Simulation summary

With r²SCAN, we obtain for Ga-site Fe (Fe<sub>Ga</sub>) in beta-Ga<sub>2</sub>O<sub>3</sub> (lowest-energy configuration for each charge state) (remark: the supercell may bias an open shell's anisotropy; not checked against measurements) a slope of the formation energy with tensile biaxial strain in the (001) plane (charge 0) of -30 meV/% and a slope of the formation energy with tensile strain under uniaxial stress along [100] (charge 0) of -8 meV/%.
Calculations on the reaction AlH(CH<sub>3</sub>)Cl* → AlHCl* + CH<sub>3</sub>* on Al-terminated γ-TiAl(110) with r2SCAN+rVV10//rev-vdW-DF2 (remark: the same calculation in rev-vdW-DF2 missed its lab check; the slab's lower magnetic state isn't used) yield an activation barrier from the adsorbed reactant of 0.51 eV and an energy of the transition state relative to the gas-phase reactant of -1.48 eV.
Calculations on the breaking of the Ge–Cl bond in Ge(OH)<sub>3</sub>-Cl by aqueous OH⁻ (3 extra explicit H2O, [etchant] = 1 M, associative pathway) with ωB97M-V/C-PCM//B3LYP-D4 (remark: this method missed its lab check; in ωB97M-V/SMD it lies below a neighboring minimum, so is no barrier from that side) yield a Gibbs energy of the first transition state relative to the separated reactants (Ge-O forms, 25 °C) of -7.0 kJ/mol, a Gibbs energy of the second transition state relative to the separated reactants (H transfer, 25 °C) of -3.6 kJ/mol and a Gibbs energy of the third transition state relative to the separated reactants (Ge-Cl breaks and 2 H transfers, 25 °C) of -9.3 kJ/mol.
With HSE06-D3(BJ)//r2SCAN+rVV10 with a ωB97M-V cluster correction, we obtain for the etch step (*Ge)(*GeH)2GeF + HF(g) + NH3(g) → (*Ge)(*GeH)GeF2 + *GeH2 + NH3(g) (HF breaking the Ge-Ge chain bond, with NH3 as the proton's relay) on Ge(110):H (1 H per top Ge) (simulation box with 1.36 nm² in-plane area) (remark: not checked against measurements) a co-adsorption energy of both molecules before reaction (negative if bound) of -0.90 eV, a reaction energy (from the separated reactants to the separated products) of 0.48 eV, a reaction energy (from the separated reactants to the adsorbed products, before desorption) of 0.24 eV and a desorption energy of the gaseous product of 0.23 eV.
With rev-vdW-DF2, we obtain for interstitial B inside the layer in free-standing monolayer 2H-MoTe2 (remark: not checked against measurements) a binding energy of the free neutral atom to the sheet (positive if bound) of 4.78 eV.
Calculations on a free-standing 0.71 nm thick (111) film of Al3Sc (Pm-3m) (3 atomic layers, with 3.5 Cl atoms/nm² adsorbed in an ordered layer on the top face, 300 K, current along [10-1], by projection on atomic spheres) with r²SCAN yield a share of the ballistic conductance (on the adsorbed Cl) of 1.8 %, a share of the ballistic conductance (layer 1 from the top, Al/Sc) of 29.7 %, a share of the ballistic conductance (layer 2 from the top, Al/Sc) of 37.0 % and a share of the ballistic conductance (layer 3 from the top, Al/Sc) of 31.5 %.
With transition-state theory on HSE06-D3(BJ)//r2SCAN+rVV10 with a ωB97M-V cluster correction, we obtain for the etch step (*O)3SiF + HCl(g) → (*O)2SiClF + *OH (HCl breaking the Si-O back bond) on amorphous SiO2 with 1.4 free OH per nm² (at the Si that starts bonded to F at 1.58, O at 1.62, O at 1.64 and O at 1.66 Å, whose 1.66 Å bond breaks, 1.45 nm² cell) (remark: r2SCAN+rVV10 missed its lab check on barriers; one patch of a glass that a learned potential made; one site of one small amorphous model; the surface is metastable, as it has a lower form) a log10 of the rate of crossing the barrier in s⁻¹ (from the gas at 1 Torr, per free site, 25 °C) of -9.6, a log10 of the rate of crossing the barrier in s⁻¹ (from the gas at 1 Torr, per free site, 250 °C) of -4.5, a log10 of the rate of crossing the barrier in s⁻¹ (from the gas at 1 Torr, per free site, 600 °C) of -1.7, a log10 of the rate constant of crossing the barrier in s⁻¹ (from the adsorbed state, 25 °C) of -4.8, a log10 of the rate constant of crossing the barrier in s⁻¹ (from the adsorbed state, 250 °C) of 2.1 and a log10 of the rate constant of crossing the barrier in s⁻¹ (from the adsorbed state, 600 °C) of 5.8.
Calculations on the reaction N-H* + Mo(NtBu)2(NMe2)2 → N-Mo(NtBu)2(NMe2)* + HNMe2 (Mo(NtBu)2(NMe2)2 = bis(tert-butylimido)bis(dimethylamido)molybdenum) at a full inhibitor layer of acetic acid (bound by AcOH + NH2* → C2H3O2* + NH3; 4.3 per nm²), less one molecule per cell, on amorphous Si3N4 with 4.3 NH2 and 4.3 NH per nm² (1.16 nm² cell) with ωB97M-V//r2SCAN+rVV10 (remark: not checked against measurements; its edge-sharing tetrahedra may be unusually reactive; one patch of a glass that a learned potential made; the separated products may be too high; the slab has a lower form) yield a reaction energy (from the separated reactants to the separated products) of -0.59 eV.
With r2SCAN ΔSCF on r2SCAN+rVV10 geometries, we obtain for a C atom (bonded to H and 2 C; one of 3 alike) of intact adsorbed pyridine on amorphous Al<sub>2</sub>O<sub>3</sub> surface with OH at an areal density of 7.2 nm⁻² (at a coverage of 0.90/nm²) (remark: one small patch, and a learned potential made the glass; the surface is metastable, as it has a lower form) a core-level C 1s binding energy (from the vacuum level of the adsorbate-free surface, calibrated to one measured line) of 291.02 eV.
Calculations on the molecular H<sub>2</sub> interstitial defect in low-density a-InGaZnO<sub>4</sub> (5.53 g/cc) (relative to H<sub>2</sub> in the gas phase, Fermi level at the CBM, averaged over positions next to voids) with HISS (remark: a learned potential made the glass; not checked against measurements) yield a formation energy (charge 0, where H2 stays whole) of 0.01 eV.
Calculations on the reaction Zr* + 4 F* + 4 CF3COOH(g) → Zr vacancy + Zr(CF3COO)4(g) + 4 HF(g) at a top Zr atom (originally bonded to 6 F) on β-ZrF<sub>4</sub> (100) facet (periodic surface cell, 1.54 nm² in area) with RPBE//r2SCAN+rVV10 (remark: r2SCAN+rVV10 missed its lab check on which materials etch) yield an overall reaction energy per atom removed of 2.50 eV.
With rev-vdW-DF2, we obtain for the surface reaction C5* (ring) → CCCCC* on Ru(0001) (ring-C5: a ring of bare carbon atoms) (remark: this method missed its lab check) an activation barrier from the adsorbed reactant of 0.35 eV.
With harmonic transition-state theory on RPBE//rev-vdW-DF2, we obtain for WO_ads → W_ads + O_ads on the (110) surface of tungsten a log10 of the forward rate constant in s⁻¹ (200 °C) of 2.5, a log10 of the forward rate constant in s⁻¹ (300 °C) of 4.3, a log10 of the forward rate constant in s⁻¹ (400 °C) of 5.5 and a log10 of the backward rate constant in s⁻¹ (300 °C, per site at unit coverages) of 0.3.
With RPBE + a wind-force scattering model, we obtain for the vacancy-mediated jump of one Ru solute atom into an adjacent vacant Cu site in Cu (Fm-3m, No. 225) (jump vector (0, 0.5, 0.5) in fractional coordinates, jump length 2.53 Å) (remark: the same calculation in r2SCAN missed its lab check; not relaxed in its magnetic state) an electron-wind coefficient K, the wind's effective charge times the resistivity (negative if pushed along the electron flow) (current along the jump) of -731 μΩ cm.
With ωB97M-V//ωB97X-D3(BJ), we obtain for the gas-phase ion-pair formation e⁻ + BH(NMe2) → B(NMe2)⁺ + H⁻ + e⁻ (remark: not checked against measurements) a thermochemical threshold energy at 0 K of 10.53 eV.
With PBE0-D3(BJ) on r2SCAN+rVV10 geometries, we obtain for the reaction Al-O + H2O → Al-OH + H-O of one molecule with one Al-O bond in MgAl<sub>2</sub>O<sub>4</sub> with an amorphous structure (one typical site, d(Al–O) = 1.91 Å, ∠Al–O–X = 91°, 95° and 166° to this bond, attacked Al coordination 6 O, leaving O coordination 3 Al + 1 Mg) (remark: barely checked against measurements; a learned potential made the glass; other bonds change too; probably about 0.2 eV too low, to judge by coupled cluster on molecules; the search is unsure in glasses with a metal; includes the molecule's move from another atom, where it may react more easily) an activation barrier (from the molecule's lowest state beside the bond) of 2.67 eV.
With HSE06, we obtain for the complex formed by a substitutional C impurity and a substitutional Pt impurity (C<sub>Si</sub>–Pt<sub>Si</sub>) in Si-I (charge -1, spin 1/2, about Cs symmetry, nucleus: Pt with 1 C at 2.19 Å and 3 Si at 2.34 to 2.40 Å, part of the defect and with the most spin) a net spin on the atom (in its Voronoi cell) of 0.253 electrons, a net p spin on the atom (in its PAW sphere) of 0.022 electrons and a net d spin on the atom (in its PAW sphere) of 0.113 electrons.
With optB88-vdW//rev-vdW-DF2, we obtain for MoO2Cl2 (Cc) (remark: not checked against measurements; has imaginary modes) a formation energy (from solid Mo and O₂ gas and Cl₂ gas) of -1.68 eV per atom.
Calculations on wurtzite Al0.67Sc0.33N with O on 12.5% of the anion sites and compensating vacancies on 4.17% of the cation sites (stress-free, one quasi-random Al30Sc16N42O6 cell) with r2SCAN+rVV10 yield a longitudinal sound speed along c at open circuit of 8.49 km/s.
Calculations on the initial uptake of bis(ethylbenzene)molybdenum after the inhibitor butanal (100 Pa; a full layer wherever it stays) on bare Mo(110) vs. a-SiO<sub>2</sub> (4.1 OH/nm²) (P<sub>prec</sub> = 10 Pa) with transition-state theory on r2SCAN+rVV10 (no better than guessing on published processes) (remark: this method missed its lab check on sticking probabilities; first steps on ideal surfaces, not a film's selectivity; one patch of a glass that a learned potential made; the limits are for a further step that takes 1 s or no time; the slab has a lower form; this approach missed its lab check on selectivity; uptake on Mo(110) may be too high; uptake on SiO2 is rough) yield a lower limit of log10 of the uptake rate on Mo(110) over that on SiO2 (150 °C) of -25.1, a lower limit of log10 of the uptake rate on Mo(110) over that on SiO2 (250 °C) of -20.4, a lower limit of log10 of the uptake rate on Mo(110) over that on SiO2 (350 °C) of -17.1, a upper limit of log10 of the uptake rate on Mo(110) over that on SiO2 (150 °C) of -23.6, a upper limit of log10 of the uptake rate on Mo(110) over that on SiO2 (250 °C) of -16.5 and a upper limit of log10 of the uptake rate on Mo(110) over that on SiO2 (350 °C) of -11.7.
With r2SCAN+SOC, we obtain for L21 Cu<sub>2</sub>HfAl (remark: not checked against measurements) a product ρλ of resistivity and mean free path (constant mean free path) of 11.8 ×10⁻¹⁶ Ω m².
Calculations on Al-site Co (Co<sub>Al</sub>) in ordered In<sub>0.75</sub>Al<sub>0.25</sub>As (P-43m, No. 215) (atomically ordered alloy) with r2SCAN+rVV10 yield a distance from the Co atom to its nearest neighbour, As (charge -1) of 2.41 Å and a displacement of the Co atom from the lattice site (charge -1) of 0.00 Å.
Calculations on Fe at an interstitial site (Fe<sub>i</sub>) in hexagonal GaN (charge +1, spin 3/2, about C3v symmetry, nucleus: Ga with 4 N at 1.94 to 1.95 Å, 4.04 Å from the atom with the most spin, mean of 3 alike) with r2SCAN on HSE06 geometries yield a quadrupole coupling eQVzz/h of ⁶⁹Ga of 6.05 MHz and a net spin on the atom (in its Voronoi cell) of 0.011 electrons.
Calculations on perovskite CaHfO3 ((110) film at 0% biaxial strain, space group P-1, pseudocubic axes a ≤ b) with PBEsol on r2SCAN+rVV10 geometries (remark: this method missed its lab check) yield an optical permittivity along a of 4.39, an optical permittivity along b of 4.46 and an optical permittivity along c of 4.46.